Calculated properties

Within DFT-r2SCAN, Li4TiO4 (lithium orthotitanate) (Cmcm, no. 63) is found to have a hole self-trapping energy of 0.67 eV and a depth of the self-trapped hole's level of 1.71 eV.
Within r2SCAN+U, M-type hexaferrite BaM is found to have a bulk modulus of 182 GPa.
Within DFT-r2SCAN, Zn7ReO8(O2)4 (P1) (remark: the magnetic order is undecided) is found to have a largest atomic moment of 0.58 μB and a magnetisation of 0.04 T.
Within r2SCAN+rVV10, Mg2AsN3 (Cmc21, no. 36) is found to have a net moment of 0.00 μB/atom.
The (110) surface of MgInAlTe4 (I-4) was studied in DFT-r2SCAN (remark: may be polar), where its surface energy equals 0.47 J/m2.
Within DFT-r2SCAN, WRu2Si (I4/mmm, no. 139) is found to have a net moment of 0.38 μB/atom.
the LiSb3O4I2(100) surface (Amm2, no. 38) was studied in r2SCAN+rVV10, where its surface energy equals 0.43 J/m2.
Cu3VTe3Se (R3m) was studied in r2SCAN+rVV10, where its electrons' distance to the next band at their edge equals 0.31 eV, its holes' least distance to the next band, among the states near their edge equals 0.14 eV, its hole mass in the lightest direction equals 0.39 mₑ, its hole mass in the heaviest direction equals 0.72 mₑ, its distance from the holes' edge to the other spin's equals 0.00 eV and its holes' distance to the next band at their edge equals 0.19 eV.
WTa3 (Immm, no. 71) was studied in DFT-r2SCAN, where its shear modulus equals 81 GPa and its Young's modulus equals 217 GPa.
Cu32Ba16O31Se (Imm2, no. 44) was studied in DFT-HSE06, where its energy of formation equals -1.40 eV/atom.
The (010) surface of CuCdVO4 (Cmcm) was studied in DFT-PBEsol, where its ionization energy equals 5.73 eV.
Cr7P6O24 (P-1, no. 2) was studied in r2SCANh, where its calculated band gap equals 1.52 eV.